## trigonal CdZrCSe (P3m1)
MACE-MPA-0 (machine-learned potential) results
energy of formation: 0.11 eV/atom